Calculated properties

Compound	Symmetry	System	Theory	Remark	Result
excess sulfur atom in a-TiSi	-	average over simulation cells, zero-point energy not included	PBEsol on rescaled r2SCAN geometries	not checked against measurements; a site's energy may be too low, if the glass itself settled; a most stable site has a host atom moved to another place, and a lower one may have been missed; one hop may have a higher saddle; an unconverged hop may be higher; for H in metallic glasses such barriers are mostly above the measured ones; a learned potential made the glass	activation barrier for diffusion 2.80 eV
an extra Y atom in amorphous sp²-bonded BN	-	Fermi level at mid-gap	HSE06 on r2SCAN geometries	not checked against measurements; the glass is a bond-switching model	ground-state charge state 1 e
elementary step HCOOH* → HCO* + OH* over Ir(111) in the presence of 2.9 preadsorbed PF3 species per nm²	-	surface cell area 1.03 nm²	rev-vdW-DF2	this method missed its lab check on clean surfaces' barriers	energy barrier for the surface reaction from the adsorbed initial state 0.44 eV; transition-state energy relative to the separately adsorbed products 0.29 eV; ΔΔE_TS (covered − clean, each vs. gas phase) 0.04 eV
Ta4N5	I4/m	Nb on Ta's site, rich limits set by the pure elements or spontaneous vacancies, ignoring other compounds	optB86b-vdW on r2SCAN geometries	not checked against measurements	Nb impurity formation energy in the Ta-rich limit, referenced to bulk Nb 0.03 eV; Nb impurity formation energy in the N-rich limit, referenced to bulk Nb -2.53 eV
ordered Hf0.5Zr0.5O2	Pc, monoclinic	F–Ti complex (F_{O}–Ti_{Hf}), polar orthorhombic phase, Hf and Zr in alternate (001) planes, charge -1, spin 1, on the O site with 2 Hf and 1 Zr at a mean 2.11 Å, about C1 symmetry, nucleus: Hf with 7 O at 2.06 to 2.22 Å, 3.38 Å from the atom with the most spin	HSE06	hardly checked against measurements for such a metal; the isotropic part lacks core polarization	A_iso(¹⁷⁷Hf) 4.72 MHz; axial part (A∥ − A_iso)/2 of the ¹⁷⁷Hf hyperfine tensor -0.15 MHz
a-In-Ga-O (cation ratio In:Ga = 1:2)	-	O atom (neighbours Ga at 1.85 Å (which has 4 O), Ga at 1.88 Å (4 O), Ga at 1.97 Å (5 O); 2.89 Å from the defect) at interstitial H (charge -1; as H on metal; nearest metals Ga at 1.7 Å, In at 1.9 Å, Ga at 3.0 Å, Ga at 3.3 Å and In at 3.3 Å)	r²SCAN	such values missed their lab check; a learned potential made the glass; usually not the lowest form at this charge	C_Q (e²qQ/h) of ¹⁷O 5.62 MHz; quadrupolar asymmetry parameter η_Q 0.61
adsorbed CCHNH2 on Co/Si-terminated CoSi2(110)	-	-	rev-vdW-DF2	this method missed its lab check	reaction energy to form it from the gases CH4, NH3 and H2 2.47 eV
decomposition of surface-bound (CH3)3CNH2 to surface-bound (CH3)3CNH and H on Mo(110) with 8.0 coadsorbed Cl atoms per nm²	-	surface cell area 1.12 nm²	rev-vdW-DF2	the layer rearranges into a higher form than its reference, and a lower one may exist	transition-state N–H bond length for the bond being broken 1.37 Å; modulus of the imaginary harmonic frequency of the transition structure on a rigid slab 1290 cm^-1; Q_ads^TS (Bader, net) -0.29 e; ΔZPE‡ (forward) -0.19 eV